Simulation summary

Crystal	Symmetry	Functional	Result
monoclinic C8H12MgN2O8	P21/c, #14	r²SCAN+rVV10	avg. Bader charge (N) -1.30 e; avg. Bader charge (H) 0.28 e; avg. Bader charge (Mg) 1.79 e; avg. Bader charge (C) 0.99 e; avg. Bader charge (O) -1.31 e
monoclinic La3Pd2Sb4	C2/m, #12	r²SCAN+rVV10	avg. Bader charge (La) 1.49 e; avg. Bader charge (Pd) -0.63 e; avg. Bader charge (Sb) -0.81 e
hexagonal LaAgCd	P-6m2, #187	DFT (r2SCAN)	avg. Bader charge (La) 1.33 e; avg. Bader charge (Ag) -0.79 e; avg. Bader charge (Cd) -0.54 e
trigonal MoGaGe	P3212, #153	DFT (r2SCAN)	avg. Bader charge (Mo) 0.32 e; avg. Bader charge (Ga) 0.06 e; avg. Bader charge (Ge) -0.38 e
monoclinic Na2SmBiSe4	P2/m, #10	r²SCAN+rVV10	avg. Bader charge (Na) 0.86 e; avg. Bader charge (Sm) 1.88 e; avg. Bader charge (Bi) 1.20 e; avg. Bader charge (Se) -1.20 e
monoclinic Hf2Zr4Ga3C3	C2/c, #15	DFT (r2SCAN)	avg. Bader charge (Hf) 1.66 e; avg. Bader charge (Zr) 1.66 e; avg. Bader charge (Ga) -1.10 e; avg. Bader charge (C) -2.22 e
trigonal CoSb2O6	P-31m, #162	r²SCAN+U	avg. Bader charge (Co) 1.50 e; avg. Bader charge (Sb) 3.05 e; avg. Bader charge (O) -1.27 e
ScTi2Te4	C2/m	r²SCAN+rVV10	avg. Bader charge (Sc) 1.63 e; avg. Bader charge (Ti) 1.36 e; avg. Bader charge (Te) -1.09 e
TiNbB2	Amm2	DFT (r2SCAN)	avg. Bader charge (Ti) 1.39 e; avg. Bader charge (Nb) 0.95 e; avg. Bader charge (B) -1.17 e
rhombohedral Co2Fe3Cr(PO4)6	R3, #146	r²SCAN+U	avg. Bader charge (Co) 1.54 e; avg. Bader charge (Fe) 2.07 e; avg. Bader charge (Cr) 2.22 e; avg. Bader charge (P) 3.90 e; avg. Bader charge (O) -1.45 e
hexagonal CaRuB	P-6m2, #187	DFT (r2SCAN)	avg. Bader charge (Ca) 1.36 e; avg. Bader charge (Ru) -0.92 e; avg. Bader charge (B) -0.43 e
orthorhombic Mg4N2S	Cmcm, #63	DFT (r2SCAN)	avg. Bader charge (Mg) 1.68 e; avg. Bader charge (N) -2.45 e; avg. Bader charge (S) -1.81 e
monoclinic Li4MgCo3O8	C2/m, #12	r²SCAN+U	avg. Bader charge (Li) 0.90 e; avg. Bader charge (Mg) 1.74 e; avg. Bader charge (Co) 1.53 e; avg. Bader charge (O) -1.24 e
Rb2UO2Cl4·2H2O	P-1	DFT (r2SCAN)	avg. Bader charge (Rb) 0.89 e; avg. Bader charge (U) 2.88 e; avg. Bader charge (O) -1.08 e; avg. Bader charge (H) 0.59 e; avg. Bader charge (Cl) -0.68 e
tetragonal Ta2NbRu	P4/mmm, #123	DFT (r2SCAN)	avg. Bader charge (Ta) 0.63 e; avg. Bader charge (Nb) 0.19 e; avg. Bader charge (Ru) -1.45 e
rhombohedral KGdTe2	R-3m, #166	r²SCAN+rVV10	avg. Bader charge (K) 0.79 e; avg. Bader charge (Gd) 1.78 e; avg. Bader charge (Te) -1.28 e